{"compound": "the aqueous cleavage of the Si-Ge bond of SiH2(GeH3)-GeH3 (a cluster model of SiGe) by NH2O⁻", "system": "3 further explicit waters, etchant at 1 mol/L, associative path", "method": "ωB97M-V/SMD//B3LYP-D4", "remark": "this method missed its lab check; no saddle was found, so a constrained structure stands in for it; in ωB97M-V/SMD it lies below a neighboring minimum, so is no barrier from that side", "ΔG‡(TS2) with respect to the separated reactants for Si–Ge bond scission at 25 °C [kJ/mol]": 8.4}
{"compound": "SiMe3Cl adsorbed on hydroxylated α-Al2O3(0001), with 5.1 terminal OH and 5.1 bridging OH per nm²", "system": "coverage 0.73 per nm², intact", "method": "RPBE-D3//r2SCAN+rVV10", "remark": "not checked against measurements; at best metastable, as a reacted form is lower in r2SCAN+rVV10", "adsorption energy, negative when adsorption is favourable [eV]": -0.45}
{"compound": "wurtzite AlN", "space_group": "P63mc", "system": "Ge on Al's site next to S on N's site, charge -2, atom: Ge with 2 N at 2.01 to 2.46 Å, 1 S at 2.32 Å and 3 Al at 2.44 to 2.62 Å, part of the defect", "method": "r2SCAN ΔSCF", "remark": "such values missed their lab check", "Ge 2p core-level shift with respect to Ge_Al in the +1 charge state [eV]": -4.43, "initial-state contribution to the Ge 2p core-level shift relative to substitutional Ge on the Al site in charge state +1 [eV]": -3.81, "final-state contribution to the Ge 2p core-level shift relative to Ge on the Al site in charge state +1 [eV]": -0.62}
{"compound": "Cu(dmap)2 adsorbed on Al/Cu-terminated θ-CuAl2(101)", "system": "dmap: 1-dimethylamino-2-propoxide", "method": "r2SCAN+rVV10//rev-vdW-DF2", "remark": "the same calculation in rev-vdW-DF2 missed its lab check; a bond is so stretched that an adsorbate may be little more than its pieces; some starts fell apart, so it may be short-lived", "surface binding energy of the adsorbate, E_b (negative if bound) [eV]": -4.27, "formation energy relative to Cu(s), CH4(g), H2O(g), NH3(g) and H2(g) [eV]": 7.26}
{"compound": "cubic cobalt aluminide", "space_group": "#221", "system": "Br_i, most stable position, Br coordination: 4 Co + 2 Al, Br source: Br2(g)", "method": "r2SCAN", "remark": "not checked against measurements; run without spin, though r2SCAN would give the crystal moments; the small cell strains the interstitial, raising its energy", "E_sol (no ZPE) [eV]": 10.53, "E_sol (with ZPE) [eV]": 10.57}
{"compound": "Ta(CH3)2(NH)Cl2* → Ta(CH3)2NCl2* + H* on the N-terminated ε-TaN(10-11) surface", "method": "harmonic transition-state theory on rev-vdW-DF2", "remark": "this method missed its lab check on barriers; the barrier may be far too high, as the path may not begin at the reactant's lowest pose", "log10 of the rate constant of the forward reaction in s⁻¹ at 200 °C": 6.1, "log10 of the rate constant of the forward reaction in s⁻¹ at 300 °C": 7.5, "log10 of the rate constant of the forward reaction in s⁻¹ at 400 °C": 8.6}
{"compound": "Mo substituting for Al at the Σ5 (310)[001] symmetric tilt grain boundary in CsCl-type IrAl", "system": "substituting for Al 2.0 Å from the boundary plane, one solute atom per 0.85 nm²", "method": "r2SCAN", "remark": "not checked against measurements", "segregation energy relative to a substitutional site in bulk IrAl (negative = favorable segregation) [eV]": -1.21}
{"compound": "O_i near the Al2O3/Al0.25Ga0.75N(0001) interface", "system": "5.9 Å into the Al0.25Ga0.75N from interface 1, the Ga face, (0001), of Al0.25Ga0.75N against Al2O3, bonded to 1 Al + 3 Ga at charge +2, bonded to 1 Al + 2 Ga at charge -2", "method": "r2SCAN", "remark": "one site in one model; a metastable level in HSE06; its depth differs with its charge; the same calculation in HSE06 missed its lab check", "E_t − E_v (-1/-2), Al0.25Ga0.75N [eV]": 1.97}
{"compound": "bare rutile GeO2(110)", "system": "ordered monolayer of the amine C12H27N (R-NH2 → RNH2*, R = dodecyl), 3.74 molecules/nm², 2 per cell", "method": "BEEF-vdW on rev-vdW-DF2 geometries", "remark": "this kind of calculation missed its lab check; sensitive to the slab's thickness; such changes were mostly too negative", "work function shift relative to the uncoated surface, from the vacuum potential step in the absence of band bending [eV]": -3.23}
{"compound": "4H-silicon carbide", "system": "pair made of H at an interstitial site and vanadium substituting for Si, 4H polytype, charge -1, spin 1/2, on the hexagonal site of Si, about Cs symmetry, nucleus: V with 1 H at 1.66 Å and 4 C at 1.97 to 2.07 Å, part of the defect and with the most spin", "method": "DD-PBE0 on HSE06 geometries", "remark": "a mean over unlike nuclei or directions", "spin-up minus spin-down electron count in the atom's Voronoi cell [electrons]": 0.948}
{"compound": "NiSi", "space_group": "Pnma", "system": "randomly placed F atoms on Si sites, 3.1 per 100 lattice sites, or 6% of the Si sites", "method": "r2SCAN on PBEsol geometries", "remark": "a cell changed shape, which a film might not allow", "g(E_F), electronic density of states per atom at the Fermi level [states/(eV atom)]": 0.27}
{"compound": "Pca2₁ ZrO2 with 6.25% Nd on cation sites, compensated by vacancies on 1.56% of O sites", "system": "(001)-oriented film at -2% epitaxial strain, biaxial, one Zr30Nd2O63 special quasirandom structure, uniform switching in which polar layers become spacers and vice versa", "method": "HSE06 on r2SCAN+rVV10 geometries", "remark": "not checked against measurements", "switching barrier E_b [meV per formula unit]": 35.3}